Calculated properties

crystal & symmetry & case & theory & result \\
\hline
La6IrCo & R-3, #148 & (10-10) surface plane, 5.9 Å film & vdW-DF-C09 & density of states within about 0.2 eV of the Fermi level 1.105 states/eV per atom \\
Pd5Sn & Cmmm, #65 & neutral Sn-on-Pd antisite (SnPd) (site 1 of 3), 36-atom cell & rev-vdW-DF2 & density of states within about 0.4 eV of the Fermi level 0.634 states/eV per atom \\
LiAuP2 & C2/m & Cd substituting for Au, 1 in 12 & hybrid DFT (HSE06) & calculated widest gap near the Fermi level 0.631 eV; calculated gap between filled and empty levels 0.000 eV \\
La2GeI2 & P-3m1 & sheet, 2 layers & HISS & calculated band gap 0.83 eV \\
Mg3Cd4S4Se3 & P1, #1 & - & hybrid DFT (HSE06) & calculated widest gap near the Fermi level 2.502 eV; calculated gap between filled and empty levels 2.502 eV \\
B3PN2 & Cmcm, #63 & - & rev-vdW-DF2 & hole mass (harmonic mean over directions) 0.223 m_e \\
Ag2Al2SeS3 & C2, #5 & - & DFT (PBEsol) & volume 21.5 Å³/atom \\
FrK2NbO4 & I-42m & (100) surface, 9.7 Å film & hybrid DFT (HSE06) & electron affinity 2.13 eV \\